GGA-PBEsol predicts that Ag substituting for Au in La2Ni4AuSb3 (P-4m2) (1 in 4) has a ΔE<sub>sub</sub> of 0.44 eV. HISS gives a sheet of HfSn3S5Se3 (Pm) (2 layers) an ionization energy of 6.91 eV. LDA gives Hg substituting for Ga in Ba2InGaO5 (Ima2) (1 in 4) (remark: doubtful: the moment doesn't fit the electron count, so bands are partly filled on this k-mesh) a calculated max. energy gap near E<sub>F</sub> of 1.518 eV and a calculated electronic gap between occupied and empty levels of 0.000 eV. LDA gives As substituting for C (5-fold site) in rhombohedral Al4C3 (R-3m) (1 in 27) (remark: doubtful: it includes the strain energy of another functional's geometry) a ΔE<sub>sub</sub> of 2.74 eV. GGA-PBEsol gives a neutral fluorine interstitial (F<sub>i</sub>) in sodium hexafluorostannate (Na<sub>2</sub>SnF<sub>6</sub>) (P4<sub>2</sub>/mnm) (36-atom supercell) a net spin magnetisation per cell of 1 μB and a highest spin magnetic moment among all atomic sites of 0.477 μB. LDA predicts that yttrium on the titanium site (Y<sub>Ti</sub>) in Ti<sub>2</sub>Ag (I4/mmm) (site fraction 1/18) (remark: doubtful: it includes the strain energy of another functional's geometry) has a ΔE<sub>sub</sub> of 0.73 eV. GGA-PBEsol gives MgHfNi<sub>2</sub>Bi<sub>2</sub> (I-42d) an elastic constant C<sub>44</sub> of 51.84 GPa, a Poisson's ratio (Voigt–Reuss–Hill average) of 0.266, a longitudinal sound velocity v<sub>l</sub> (polycrystalline) of 4.045 km/s, a v<sub>t</sub> (polycrystal) of 2.285 km/s and an elastic Debye temperature θ<sub>D</sub> of 280.6 K. PET-MAD-S 1.6 (machine-learned potential) predicts that a neutral Mo vacancy (site 2 of 4) in TaMo15 (Pm-3m) (32-atom cell, Ta-rich) has an E<sub>form</sub> of 2.88 eV.